We ran GGA-PBEsol on Mn₂Fe₂PtNi₃ (space group I4mm, No. 107) (remark: without LO-TO splitting) and found that its highest zone-center phonon frequency is 286 cm-1.
We ran PET-OMat-S (machine-learned potential) on Ir₂GaB (space group Cmcm, No. 63) (remark: without LO-TO splitting) and found that its highest zone-center phonon frequency is 628 cm-1.